First-principles data

molybdenum disilicide [I4/mmm], isolated 1.19 nm thick (101) slab, slab of 12 atomic layers cleaved to leave Si 0.99 Å above the underlying Mo plane on each face, upper face carrying an ordered array of 7.4 F adatoms per nm²; r2SCAN; F height above the topmost atom of the film 1.20 Å; shortest F(ads)–Si interatomic distance 1.67 Å